Computed values

BiSrRbCl$_{6}$ [P$\bar{3}$1c, #163]; r²SCAN+rVV10 shifted to the HSE06 gap; direct absorption edge (α = 1 μm⁻¹) 5.36 eV; computed onset energy in excess of the band gap E$_{g}$ 0.06 eV; direct absorption edge (α = 10 μm⁻¹) 5.36 eV; direct absorption coefficient at 589 nm 0.00 per μm; ideal PCE at 0.5 μm absorber thickness (direct transitions only) 0.0 %
C10H22MgO2 [C2/c]; r²SCAN+rVV10 shifted to the HSE06 gap; direct absorption edge (α = 1 μm⁻¹) 4.59 eV; computed onset energy in excess of the band gap E$_{g}$ 0.02 eV; direct absorption edge (α = 10 μm⁻¹) 5.32 eV; direct absorption coefficient at 589 nm 0.00 per μm; ideal PCE at 0.5 μm absorber thickness (direct transitions only) 0.0 %
zinc tantalate [C2/m, #12]; r²SCAN shifted to the HSE06 gap; direct absorption edge (α = 1 μm⁻¹) 5.80 eV; computed onset energy in excess of the band gap E$_{g}$ 0.17 eV; direct absorption edge (α = 10 μm⁻¹) 6.25 eV; direct absorption coefficient at 589 nm 0.00 per μm; ideal PCE at 0.5 μm absorber thickness (direct transitions only) 0.0 %
PuInK$_{2}$F$_{8}$ [I$\bar{4}$m2, #119]; r²SCAN shifted to the HSE06 gap; direct absorption edge (α = 1 μm⁻¹) 2.95 eV; computed onset energy in excess of the band gap E$_{g}$ 0.04 eV; direct absorption edge (α = 10 μm⁻¹) 6.41 eV; direct absorption coefficient at 589 nm 0.00 per μm; ideal PCE at 0.5 μm absorber thickness (direct transitions only) 2.0 %
Pb$_{2}$Rb$_{2}$CsF$_{7}$ [C2/m, #12]; r²SCAN shifted to the HSE06 gap+SOC; direct absorption edge (α = 1 μm⁻¹) 3.85 eV; computed onset energy in excess of the band gap E$_{g}$ 0.02 eV; direct absorption edge (α = 10 μm⁻¹) 4.96 eV; direct absorption coefficient at 589 nm 0.00 per μm; ideal PCE at 0.5 μm absorber thickness (direct transitions only) 0.2 %
calcium copper tetrasilicate [P4/ncc, #130]; r²SCAN shifted to the HSE06 gap; direct absorption edge (α = 1 μm⁻¹) 5.36 eV; computed onset energy in excess of the band gap E$_{g}$ 0.67 eV; direct absorption edge (α = 10 μm⁻¹) 6.38 eV; direct absorption coefficient at 589 nm 0.00 per μm; ideal PCE at 0.5 μm absorber thickness (direct transitions only) 0.0 %
Al$_{3}$BN$_{4}$ [Cm, #8]; r²SCAN shifted to the HSE06 gap; direct absorption edge (α = 1 μm⁻¹) 5.32 eV; computed onset energy in excess of the band gap E$_{g}$ 0.04 eV; direct absorption edge (α = 10 μm⁻¹) 6.35 eV; direct absorption coefficient at 589 nm 0.00 per μm; ideal PCE at 0.5 μm absorber thickness (direct transitions only) 0.0 %
TlTaOBr2Cl2 [C2]; r²SCAN+rVV10 shifted to the HSE06 gap; direct absorption edge (α = 1 μm⁻¹) 3.18 eV; computed onset energy in excess of the band gap E$_{g}$ 0.46 eV; direct absorption edge (α = 10 μm⁻¹) 3.37 eV; direct absorption coefficient at 589 nm 0.00 per μm; ideal PCE at 0.5 μm absorber thickness (direct transitions only) 2.5 %
CsUP$_{2}$O$_{8}$ [C2/m, #12]; r²SCAN+U shifted to the HSE06 gap; direct absorption edge (α = 1 μm⁻¹) 4.44 eV; computed onset energy in excess of the band gap E$_{g}$ 0.39 eV; direct absorption edge (α = 10 μm⁻¹) 4.56 eV; direct absorption coefficient at 589 nm 0.00 per μm; ideal PCE at 0.5 μm absorber thickness (direct transitions only) 0.0 %
Sr$_{3}$RaBr$_{8}$ [I4/mmm, #139]; r²SCAN+rVV10 shifted to the HSE06 gap; direct absorption edge (α = 1 μm⁻¹) 5.70 eV; computed onset energy in excess of the band gap E$_{g}$ 0.38 eV; direct absorption edge (α = 10 μm⁻¹) 6.29 eV; direct absorption coefficient at 589 nm 0.00 per μm; ideal PCE at 0.5 μm absorber thickness (direct transitions only) 0.0 %
Ta$_{2}$Fe$_{4}$O$_{9}$ [Cc, #9]; r²SCAN+U shifted to the HSE06 gap; direct absorption edge (α = 1 μm⁻¹) 3.17 eV; computed onset energy in excess of the band gap E$_{g}$ 0.12 eV; direct absorption edge (α = 10 μm⁻¹) 4.55 eV; direct absorption coefficient at 589 nm 0.00 per μm; ideal PCE at 0.5 μm absorber thickness (direct transitions only) 2.9 %
PbMn2F8 [I-42m]; r²SCAN+U shifted to the HSE06 gap; direct absorption edge (α = 1 μm⁻¹) 3.84 eV; computed onset energy in excess of the band gap E$_{g}$ 0.14 eV; direct absorption edge (α = 10 μm⁻¹) 4.28 eV; direct absorption coefficient at 589 nm 0.00 per μm; ideal PCE at 0.5 μm absorber thickness (direct transitions only) 0.3 %